Computed values

1. In<sub>2</sub>O<sub>3</sub> in the amorphous phase, In atom (bonded to 5 O at 2.07 to 2.24 Å), defect-free, melt-quenched sample 3: HSE06 on r²SCAN geometries (remark: such values missed their lab check, which had only other elements; a learned potential made the glass) ¹¹⁵In NQCC (C_Q) 332 MHz
2. amorphous InGaZnO4, In atom (with a share of the trapped electrons; neighbours O at 2.04, 2.19 and 2.22 Å; nearest metal Ga at 2.63 Å; 2.53 Å from the defect) at an O vacancy holding one H (charge -1; as H on metal; the missing O was bonded to 1 In and 3 Ga; nearest metals Ga at 2.0 Å, Ga at 2.2 Å, Ga at 2.5 Å, In at 2.5 Å and In at 2.9 Å): LAK on r²SCAN geometries (remark: such values missed their lab check, which had only other elements; a learned potential made the glass; metals trap two of the electrons, and in HSE06 such forms are almost never as stable as charge +1) ¹¹⁵In NQCC (C_Q) -349 MHz, η (EFG) 0.47
3. amorphous In-Ga-Zn oxide (In:Ga:Zn = 4:1:1), In atom (bonded to 5 O; 3.64 Å from the defect) at an O vacancy holding one H (charge -1; as H on metal; the missing O was bonded to 3 In and 1 Zn; nearest metals Zn at 1.6 Å, In at 2.1 Å, In at 2.2 Å, In at 3.6 Å and In at 3.7 Å): r²SCAN (remark: such values missed their lab check, which had only other elements; a learned potential made the glass; it may ionize in a larger cell; metals trap two of the electrons, and in HSE06 such forms are almost never as stable as charge +1; includes a lasting rearrangement of the glass; the sign means little, as η is near 1) ¹¹⁵In NQCC (C_Q) 205 MHz, η (EFG) 1
4. amorphous In-Ga-Zn oxide (In:Ga:Zn = 10:1:1), In atom (bonded to 5 O; 2.26 Å from the defect) at an O vacancy holding one H (charge -1; as H on metal; the missing O was bonded to 3 In and 1 Zn; nearest metals In at 1.7 Å, In at 2.0 Å, In at 2.3 Å, In at 3.5 Å and In at 3.9 Å): HSE06 on r²SCAN geometries (remark: such values missed their lab check, which had only other elements; a learned potential made the glass; it may ionize in a larger cell; metals trap two of the electrons, and in HSE06 such forms are almost never as stable as charge +1) ¹¹⁵In NQCC (C_Q) 311 MHz
5. amorphous In-Ga-Zn oxide (In:Ga:Zn = 4:2:3), In atom (bonded to 5 O; 3.60 Å from the defect) at interstitial H (charge +1; as a hydroxyl; nearest metals Zn at 2.2 Å, Zn at 2.6 Å, In at 2.6 Å, In at 2.7 Å and In at 2.8 Å): HSE06 on r²SCAN geometries (remark: such values missed their lab check, which had only other elements; a learned potential made the glass) ¹¹⁵In NQCC (C_Q) -167 MHz
6. amorphous oxide with a metal composition of In:Ga:Zn = 2:2:1, In atom (bonded to 6 O at 2.11 to 2.28 Å), defect-free, melt-quenched sample 3: r²SCAN (remark: such values missed their lab check, which had only other elements; a learned potential made the glass) ¹¹⁵In NQCC (C_Q) 107 MHz, η (EFG) 0.18
7. amorphous oxide with a metal composition of In:Ga:Zn = 3:1:1, In atom (bonded to 5 O at 2.03 to 2.38 Å), defect-free, melt-quenched sample 1: LAK on r²SCAN geometries (remark: such values missed their lab check, which had only other elements; a learned potential made the glass; the sign means little, as η is near 1) ¹¹⁵In NQCC (C_Q) -108 MHz
8. amorphous indium-zinc oxide (1:1 In:Zn), In atom (bonded to 5 O; 2.12 Å from the defect) at an O vacancy (charge 0; the missing O was bonded to 4 In; nearest metals In at 1.9 Å, In at 2.1 Å, In at 2.2 Å, In at 2.4 Å and Zn at 3.5 Å): HSE06 on r²SCAN geometries (remark: such values missed their lab check, which had only other elements; a learned potential made the glass; it may ionize in a larger cell) ¹¹⁵In NQCC (C_Q) -274 MHz